Computed values

[DFT (r2SCAN)] hexagonal Ta3AlC2 (P63/mmc): density = 12.45 g/cm^3, energy above the lowest-energy combination of other phases = -15 meV atom⁻¹, cohesive energy = 7.77 eV per atom, density of states at the Fermi level = 0.07 per eV per atom [experiment: density 12.2 g/cm³ (theoretical density from lattice parameters)]
[DFT (r2SCAN)] tetragonal Zr2Ru5SiB2 (P4/mbm): density = 9.38 g/cm^3, energy above the lowest-energy combination of other phases = -108 meV atom⁻¹, cohesive energy = 6.76 eV per atom, density of states at the Fermi level = 0.35 per eV per atom
[DFT (r2SCAN)] Sc4ZrO (C2/m): density = 4.01 g/cm^3, energy above the lowest-energy combination of other phases = 73 meV atom⁻¹, cohesive energy = 5.11 eV per atom, density of states at the Fermi level = 1.06 per eV per atom
[DFT (r2SCAN)] monoclinic Pr3NiTe (P21/m): density = 6.85 g/cm^3, energy above the lowest-energy combination of other phases = 17 meV atom⁻¹, density of states at the Fermi level = 0.93 per eV per atom
[DFT (r2SCAN)] orthorhombic CuGe (Imma): density = 7.40 g/cm^3, energy above the lowest-energy combination of other phases = 133 meV atom⁻¹, cohesive energy = 3.75 eV per atom, density of states at the Fermi level = 0.25 per eV per atom
[DFT (r2SCAN)] tetragonal Co6GaSn (P4/mmm): density = 9.22 g/cm^3, energy above the lowest-energy combination of other phases = 88 meV atom⁻¹, cohesive energy = 4.24 eV per atom, density of states at the Fermi level = 0.62 per eV per atom
[r²SCAN+rVV10] cubic GeF4 (I-43m): density = 3.38 g/cm^3, energy above the lowest-energy combination of other phases = 36 meV atom⁻¹, cohesive energy = 4.03 eV per atom [experiment: density 3.148 g/cm³ (solid)]
[DFT (r2SCAN)] wurtzite-derived Mg2PN3: density = 3.12 g/cm^3, energy above the lowest-energy combination of other phases = -244 meV atom⁻¹, cohesive energy = 4.65 eV per atom